DFT results

ordered Hg0.25Zn0.75S (P-43m)
functional: r2SCAN+rVV10
surface energy of the lowest termination of (001): 0.52 J/m²

Hg3O2Cl2 (P21/c)
functional: r²SCAN
density: 8.43 g/cm³
energy above competing phases: 9 meV/atom
cohesive energy: 1.96 eV/atom
expt.: density 8.53 g/cm³ (black monoclinic)

LiAlTe2 (I-42d)
functional: HSE06
computed band gap: 3.09 eV

orthoenstatite-type magnesium metagermanate
functional: r²SCAN
magnetic moment: 0.00 μB/atom